Simulation summary

Calculations on the recoil ejection of Br from the surface of clean Si(100)-p(2×2) buckled-dimer surface after addition of 5.1 Br atoms per nm² (kick along the outward normal to the Br atom, which has 1 Br-Si bond to the surface and is outermost, 1.18 nm² cell at 0 K, one trajectory after a recoil of 4.966 eV) with r2SCAN molecular dynamics yield a site-projected magnetic moment of the Br (atomic spheres) at 16.03 fs of 0.00 Bohr magnetons, a site-projected magnetic moment of the Br (atomic spheres) at 34.46 fs of 0.00 Bohr magnetons, a site-projected magnetic moment of the Br (atomic spheres) at 52.82 fs of 0.00 Bohr magnetons, a site-projected magnetic moment of the Br (atomic spheres) at 80.64 fs of 0.30 Bohr magnetons, a site-projected magnetic moment of the Br (atomic spheres) at 112.44 fs of 0.44 Bohr magnetons and a site-projected magnetic moment of the Br (atomic spheres) at 152.18 fs of 0.45 Bohr magnetons.